MoSe<sub>4</sub>Ti (space group Cmmm)
functional: r2SCAN+rVV10
near-Fermi-level density of states (DOS, window half-width ≈ 0.2 eV): 0.757 states/eV per atom

Mo<sub>2</sub>Re<sub>2</sub>TaTi (space group Imm2), at 20 GPa
functional: DFT-LDA
near-Fermi-level density of states (DOS, window half-width ≈ 0.2 eV): 1.074 states/eV per atom

C<sub>3</sub>Zr<sub>2</sub> (space group Cmcm), on the lattice of Zr2B3
functional: r2SCAN meta-GGA
near-Fermi-level density of states (DOS, window half-width ≈ 0.2 eV): 0.256 states/eV per atom

Au<sub>2</sub>SeW (space group R-3m)
functional: HISS
near-Fermi-level density of states (DOS, window half-width ≈ 0.2 eV): 0.508 states/eV per atom
Fermi velocity averaged over the Fermi surface: 3.086 10⁵ m/s

OY<sub>3</sub>Zr (space group Pm-3m)
functional: r2SCAN meta-GGA
near-Fermi-level density of states (DOS, window half-width ≈ 0.2 eV): 1.220 states/eV per atom
Hill-averaged shear modulus G<sub>H</sub>: 30.46 GPa
VRH-averaged elastic modulus E: 80.70 GPa
elastic stiffness coefficient c<sub>11</sub>: 92.86 GPa
elastic stiffness coefficient c<sub>12</sub>: 68.68 GPa
elastic stiffness coefficient c<sub>44</sub>: 55.50 GPa

PPbZr<sub>2</sub> (space group P6<sub>3</sub>/mmc), -0.5% biaxial strain in the (10-10) plane
functional: vdW-DF3-opt2
remark: doubtful: the average over energy may be far from the value at the Fermi level itself, and can even change the other way
near-Fermi-level density of states (DOS, window half-width ≈ 0.2 eV): 0.750 states/eV per atom

PdPtSi2 (space group P4mm), +1% uniaxial strain along [100]
functional: DFT-LDA
near-Fermi-level density of states (DOS, window half-width ≈ 0.2 eV): 0.196 states/eV per atom
Fermi velocity averaged over the Fermi surface: 7.246 10⁵ m/s

GeMn<sub>8</sub> (space group I4/mmm)
functional: r2SCAN meta-GGA
near-Fermi-level density of states (DOS, window half-width ≈ 0.2 eV): 1.083 states/eV per atom

CoLaZn<sub>3</sub> (space group Pm-3m)
functional: WC
near-Fermi-level density of states (DOS, window half-width ≈ 0.2 eV): 0.777 states/eV per atom
near-E<sub>F</sub> spin polarization: 3.11 %
largest local magnetic moment (spin contribution): 0.172 Bohr magnetons

S<sub>6</sub>Sn<sub>2</sub>Ti (space group P-31m)
functional: DFT-LDA
near-Fermi-level density of states (DOS, window half-width ≈ 0.2 eV): 0.148 states/eV per atom

Co<sub>2</sub>Ge<sub>3</sub>Ti<sub>3</sub>W (space group Amm2)
functional: AM05
near-Fermi-level density of states (DOS, window half-width ≈ 0.2 eV): 0.619 states/eV per atom

CuNb (space group Pm-3m)
functional: LDA (VWN)
near-Fermi-level density of states (DOS, window half-width ≈ 0.2 eV): 0.676 states/eV per atom
Fermi velocity averaged over the Fermi surface: 4.206 10⁵ m/s

Co<sub>2</sub>IrNb (space group Fm-3m)
functional: LAK
near-Fermi-level density of states (DOS, window half-width ≈ 0.2 eV): 0.889 states/eV per atom
Fermi velocity averaged over the Fermi surface: 3.406 10⁵ m/s
near-E<sub>F</sub> spin polarization: -22.07 %
largest local magnetic moment (spin contribution): 2.114 Bohr magnetons

Au<sub>3</sub>Cu (space group P6<sub>3</sub>/mmc)
functional: r2SCAN meta-GGA
near-Fermi-level density of states (DOS, window half-width ≈ 0.2 eV): 0.288 states/eV per atom
relative energy E<sub>rel</sub> (reference: Pm-3m structure): 5.63 meV per atom

LaTi2FeO6 (space group R3)
functional: rSCAN
near-Fermi-level density of states (DOS, window half-width ≈ 0.2 eV): 0.526 states/eV per atom
near-E<sub>F</sub> spin polarization: -98.05 %
largest local magnetic moment (spin contribution): 3.519 Bohr magnetons

1T-NbTe<sub>2</sub> (space group P-3m1)
functional: PBEsol+D3(BJ)-ATM
near-Fermi-level density of states (DOS, window half-width ≈ 0.2 eV): 0.614 states/eV per atom
Fermi velocity averaged over the Fermi surface: 4.905 10⁵ m/s

ClNU (space group P4/nmm)
functional: r2SCAN meta-GGA
remark: doubtful
near-Fermi-level density of states (DOS, window half-width ≈ 0.2 eV): 0.563 states/eV per atom
near-E<sub>F</sub> spin polarization: 100 %

Pd6Cd (space group R-3)
functional: mBEEF
near-Fermi-level density of states (DOS, window half-width ≈ 0.2 eV): 0.940 states/eV per atom

GaIr<sub>2</sub>Ti (space group I4/mmm), -1% uniaxial strain along [001]
functional: MS1
near-Fermi-level density of states (DOS, window half-width ≈ 0.2 eV): 0.238 states/eV per atom
Fermi velocity averaged over the Fermi surface: 7.463 10⁵ m/s

NbU<sub>2</sub> (space group I4/mmm)
functional: DFT (PBEsol)
near-Fermi-level density of states (DOS, window half-width ≈ 0.2 eV): 2.265 states/eV per atom
Fermi velocity averaged over the Fermi surface: 2.119 10⁵ m/s

BPt<sub>2</sub> (space group Pnnm)
functional: SCAN
near-Fermi-level density of states (DOS, window half-width ≈ 0.2 eV): 0.245 states/eV per atom

Mo2RhCo (space group P4/mmm)
functional: OFR2
near-Fermi-level density of states (DOS, window half-width ≈ 0.2 eV): 0.652 states/eV per atom
Fermi velocity averaged over the Fermi surface: 5.223 10⁵ m/s

C<sub>3</sub>CrTa<sub>3</sub>W<sub>2</sub> (space group P3m1), on the lattice of Ta3NbW2C3
functional: SCAN
near-Fermi-level density of states (DOS, window half-width ≈ 0.2 eV): 0.399 states/eV per atom

CuGe<sub>2</sub>La<sub>2</sub>Ni (space group P-6m2), +2% biaxial strain in the (0001) plane, other dimensions held
functional: DFT (PBEsol)
near-Fermi-level density of states (DOS, window half-width ≈ 0.2 eV): 0.791 states/eV per atom
E<sub>strained</sub> − E<sub>unstrained</sub>: 11.46 meV per atom
mean in-plane stress σ<sub>∥</sub> (positive = tensile): 4.134 GPa

Fe6Si (space group R-3m), no spin
functional: DFT (PBEsol)
near-Fermi-level density of states (DOS, window half-width ≈ 0.2 eV): 2.691 states/eV per atom
total energy with respect to the ferromagnetically initialised solution: 338.4 meV per Fe atom

C<sub>3</sub>HfNTa<sub>4</sub> (space group Cm), -0.5% uniaxial strain along [100]
functional: DFT-LDA
near-Fermi-level density of states (DOS, window half-width ≈ 0.2 eV): 0.429 states/eV per atom

CoMo<sub>4</sub>Rh (space group F-43m), on the lattice of Cr4CoRh
functional: DFT (PBEsol)
near-Fermi-level density of states (DOS, window half-width ≈ 0.2 eV): 0.655 states/eV per atom
Hill-averaged shear modulus G<sub>H</sub>: 178.6 GPa
VRH-averaged elastic modulus E: 490.8 GPa
elastic stiffness coefficient c<sub>11</sub>: 880.8 GPa
elastic stiffness coefficient c<sub>12</sub>: 536.9 GPa
elastic stiffness coefficient c<sub>44</sub>: 183.1 GPa

V5Nb3 (space group P4/mmm)
functional: OFR2
near-Fermi-level density of states (DOS, window half-width ≈ 0.2 eV): 1.596 states/eV per atom

CrMo<sub>2</sub>N<sub>2</sub>Nb (space group P4mm), +2% biaxial strain in the (001) plane
functional: r2SCAN-L
near-Fermi-level density of states (DOS, window half-width ≈ 0.2 eV): 0.418 states/eV per atom
near-E<sub>F</sub> spin polarization: 13.26 %
largest local magnetic moment (spin contribution): 2.367 Bohr magnetons

A15 SnV<sub>3</sub> (space group Pm-3n)
functional: DFT (PBEsol)
near-Fermi-level density of states (DOS, window half-width ≈ 0.2 eV): 1.599 states/eV per atom
Hill-averaged shear modulus G<sub>H</sub>: 10.06 GPa
VRH-averaged elastic modulus E: 29.63 GPa
elastic stiffness coefficient c<sub>11</sub>: 218.4 GPa
elastic stiffness coefficient c<sub>12</sub>: 159.1 GPa
elastic stiffness coefficient c<sub>44</sub>: 3.88 GPa

BaO<sub>4</sub> (space group P2/m), on the lattice of SrO4
functional: r2SCAN meta-GGA
remark: doubtful: a missing or small moment may come from starting with too little spin, or none
near-Fermi-level density of states (DOS, window half-width ≈ 0.2 eV): 1.240 states/eV per atom

B<sub>4</sub>Ti<sub>3</sub>V (space group Cm), +1.5% uniaxial strain along [100]
functional: LAK
near-Fermi-level density of states (DOS, window half-width ≈ 0.2 eV): 0.428 states/eV per atom